{"formula": "Fe4TeSO12", "sg": "Cmmm", "xc": "DFT-r2SCAN", "remark": "doubtful: it includes the strain energy of another functional's geometry", "E_form [eV/atom]": -1.2}
{"formula": "Ni3As", "sg": "P63/mmc", "xc": "DFT-PBEsol", "E_form [eV/atom]": -0.2}